Calculated properties

| Crystal | Symmetry | Case | Theory | Work function [eV] |
|---|---|---|---|---|
| La6PtAg5 (100) surface | Cmmm | - | DFT (r2SCAN) | 2.98 |
| Ta5GeSi2 (310) surface | I4/mcm | - | DFT (r2SCAN) | 4.12 |
| NiRh2InB (111) surface | P4/mmm | spin polarisation off | DFT (r2SCAN) | 4.94 |
| AuCu3-type YIn3 (111) surface | - | - | DFT (r2SCAN) | 4.00 |
| BaPt2SnSb (11-2) surface | P2_1/m | - | DFT (r2SCAN) | 3.63 |
| anti-ThCr2Si2-type Gd2BiO2 (102) surface | - | - | DFT (r2SCAN) | 3.62 |
| Tc5Si3 (101) surface | I4/mcm | - | DFT-PBEsol | 4.88 |
| BiSb2Te3 (0001) surface | P-3m1 | - | rev-vdW-DF2 | 4.88 |